Computed values

rearranged form of α-cristobalite SiO2(101) with NH2, recoil ejection of Si(NH2) from the surface, kick along the outward normal to the group Si(NH2) as a whole, which has 3 Si-O bonds to the surface and whose Si lies 2.35 Å below the highest atom, 1.63 nm² cell at 0 K / PBEsol on r2SCAN geometries (remark: not checked against measurements) / frozen-atom removal energy (to take neutral Si(NH2) far away with every atom frozen) 15.88 eV
w-aluminium nitride, nitrogen vacancy paired with a boron-on-aluminum substitution (V$_{N}$–B$_{Al}$), charge +2, spin 1/2, about Cs symmetry, nucleus: N with 4 Al at 1.84 to 1.91 Å, 1.84 Å from the atom with the most spin, mean of 2 alike / HSE06 / isotropic ¹⁴N hyperfine coupling a 6.59 MHz / axial ¹⁴N hyperfine coupling b (A∥ = a + 2b) 1.61 MHz / quadrupole coupling eQVzz/h of ¹⁴N 0.35 MHz / field-gradient asymmetry η 0.42 / net spin on the atom (in its Voronoi cell) 0.032 electrons / net s spin on the atom (in its PAW sphere) 0.003 electrons
amorphous gallium-zinc oxide (1:2 Ga:Zn), O atom (bonded to 1 Ga and 3 Zn; 3.25 Å from the defect) at an O vacancy holding one H (charge -1; as H on metal; the missing O was bonded to 4 Zn; nearest metals Zn at 1.7 Å, Zn at 2.0 Å, Zn at 2.3 Å, Zn at 2.7 Å and Zn at 3.3 Å) / r2SCAN (remark: not checked against measurements; a learned potential made the glass; it may ionize in a larger cell; metals trap two of the electrons, and in HSE06 such forms are almost never as stable as charge +1; includes a lasting rearrangement of the glass; without the cell's charged background, about 0.2 eV higher per unit of positive charge; with the core hole its sign may differ) / initial-state O 1s binding-energy shift (relative to its element's mean in the defect-free film) 0.14 eV / initial-state O 1s binding-energy shift (relative to the same atom without the defect) -0.05 eV
GaP (F-43m), Si on P's site at the Ga core of the 90° Shockley partial, Burgers vector 1/6⟨112⟩, line along ⟨110⟩, glide plane (111), core structure: glide set, with the double-period reconstruction, one defect per 15.4 Å of line / HSE06 on r2SCAN geometries (remark: not checked against measurements) / most stable charge state (at the core, Fermi level at mid-gap) 1 e / most stable charge state (in the bulk, Fermi level at mid-gap) -1 e / transition level above the bulk valence band (0/-1, in the bulk) 0.14 eV
3C-carborundum, silicon vacancy paired with a carbon-on-silicon antisite defect (V$_{Si}$–C$_{Si}$), 3C polytype, charge -1, Cs symmetry, local vibrational mode: the highest of 3, mostly of atoms other than the defect's C, in a phonon gap / r2SCAN (remark: its lab check passed, but had no case like this) / harmonic wavenumber 699 cm-1 / harmonic wavenumber (¹³C in place of ¹²C at the defect's C) 698 cm-1
V_Si close to the interface between pseudomorphic Ge and Si(001), 3.4 Å into the Si from interface 1, at a site bonded to 4 Si / HISS (remark: one site in one model; shallow levels aren't counted; a nearby site is lower; a lower state of another sort isn't counted; the defect moves or rebonds away from this site) / stable charge with the Fermi level at the VBM of Ge -1 e / stable charge with the Fermi level at the CBM of Ge -2 e
B4 zinc(II) oxide, nitrogen interstitial defect (N$_{i}$), charge +1, 2 unpaired electrons, no free-carrier scattering, 1e20 defects/cm³ / HSE06 (partly with r2SCAN force constants) + T-matrix and Boltzmann transport (remark: the same calculation in r2SCAN missed its lab check on dopants that give free carriers; the defect's scattering is probably a little low; leaves out scattering by the defect's spin or reorientation; from a small supercell, whose images affect the defect strongly; the longest shear waves are probably too slow) / mean phonon-defect scattering rate (0.5 THz) 0.018 ns⁻¹ / mean phonon-defect scattering rate (1 THz) 0.25 ns⁻¹
amorphous In-Ga-Zn-O (In:Ga:Zn = 2:1:2), Ga atom (bonded to 4 O; 3.65 Å from the defect) at interstitial H (charge +1; as a hydroxyl; nearest metals In at 2.6 Å, Zn at 2.7 Å, In at 2.7 Å, Ga at 2.7 Å and In at 3.0 Å) / HSE06 on r2SCAN geometries (remark: such values missed their lab check; a learned potential made the glass) / quadrupole coupling C_Q of ⁷¹Ga 18.8 MHz